Simulation summary

Formula; System; Method; Remark; Result
wurtzite-structure GaN with 16.7% of its cation sites occupied by B; (0001) film at -1% biaxial strain, one quasi-random Ga40B8N48 cell, uniform polarization reversal through the layered hexagonal structure; HSE06 on r2SCAN+rVV10 geometries; not checked against measurements; activation barrier for ferroelectric switching 419.8 meV per formula unit
antiparallel bilayer of WSi2N4 on MoSi2N4 in AbBcBbA CbBaBbC stacking; sites lettered from the bottom, anions in capitals, strained to a common lattice; optB86b-vdW; not checked against measurements; "potential step (top vacuum minus bottom vacuum) 1.1 mV; ω_shear (rigid layers) 8.7 cm⁻¹; rigid-layer breathing mode frequency 28.4 cm⁻¹"
the aqueous cleavage of the B-N bond of B(OH)2-NHSiH3 (a cluster model of SiBN) by HF2⁻; 3 further explicit waters, etchant at 1 mol/L, associative path; PBE0-D3(BJ)/SMD//B3LYP-D4; this method missed its lab check; Gibbs energy ΔG of the post-reactive complex relative to the reactants at infinite separation (25 °C) 7.4 kJ mol⁻¹
(2×1)-reconstructed Si(100) surface with each dimer capped by one NH2 and one H and all NH2 on the same side of the row; gain peak (mostly the antisymmetric N-H stretch of NH2 bonded to Si) in the infrared difference spectrum (after less before, reacting groups only, field normal to the surface, 20 cm-1 line width) of the step N-H* + HfCl4 → N-HfCl3* + HCl, 1.2 nm² cell; r2SCAN+rVV10; "not checked against measurements; this method's intensities are noisy on Si and Ge, and weak ones by twofold or more; the product may have lower forms"; IR band strength gained per cell, quoted for a single line with the same peak height 1.4 km/mol
third intermediate in the aqueous cleavage of the Zr-O bond of ZrF3-OZr(OH)3 (a cluster model of ZrO2) by HF2⁻; "3 further explicit waters, etchant at 1 mol/L, a path on which the metal first binds the new group; at this point: with the bond whole and a new group other than water on the metal"; ωB97M-V/SMD//B3LYP-D4; -; "WBI(Zr–O_leaving) 0.46; IAO partial charge of the central Zr 1.88 e; IAO charge q(O) of the leaving atom -0.83 e"
C54 TiSi2; with a the shortest axis and c the longest; RPBE + Boltzmann transport; the same calculation in r2SCAN missed its lab check; "phonon-limited electrical resistivity along a at 295 K 11.2 μΩ cm; ρb(295 K), phonon-limited 12.5 μΩ cm; ρph along the c axis at 295 K 12.8 μΩ cm; orientationally averaged phonon-limited resistivity at 295 K 12.2 μΩ cm"
reaction IrCp(CO)2* → Ir(cyclo[CCHCHCHCH])(CO)2* + H* on Al/Ir-terminated IrAl(110); -; RPBE//rev-vdW-DF2; -; "reaction barrier measured from the adsorbed reactant 0.90 eV; transition-state level on the energy profile, with the gas-phase reactant as zero -0.33 eV"
interstitial H in non-crystalline Ga-Zn oxide of metal ratio Ga:Zn = 5:1; 174-atom sample no. 4, Fermi level at the conduction band minimum, against ½H2; DFT (r2SCAN); "a learned potential made the glass; not checked against measurements"; "formation energy at the most stable site in charge state +1 -0.67 eV; formation energy of the charge -1 defect at its most stable site, with only hydrides counted in the -1 state 0.39 eV"